loss of one H atom from adsorbed Ru(CH₂CHCH₂)₂ to the Ru(0001) surface, leaving Ru(CH₂CHCH₂)(CH₂CHCH)* and H* / harmonic transition-state theory on optB88-vdW//rev-vdW-DF2 (remark: the same calculation in rev-vdW-DF2 missed its lab check on barriers; the barrier may be far too high, as the path may not begin at the reactant's lowest pose) / log10 of the forward rate coefficient in s⁻¹ at 200 °C: 9.7 / log10 of the forward rate coefficient in s⁻¹ at 300 °C: 10.4 / log10 of the forward rate coefficient in s⁻¹ at 400 °C: 10.8 / log10(k_rev/s⁻¹) at 300 °C, per site at unit coverages: 4.8